DFT results

When a 2D sheet of WMo2Se6 [No. 8] (thickness 1 layer) is calculated with rev-vdW-DF2, the ionization potential (IP) is 5.47 eV.
When a 2D sheet of ordered GaTe0.5Se0.5 [No. 156] (2 layers thick) is calculated with MS2 (remark: doubtful: the run may have ended in a false, metastable or unconverged electronic or spin state), the ionization potential (IP) is 4.98 eV.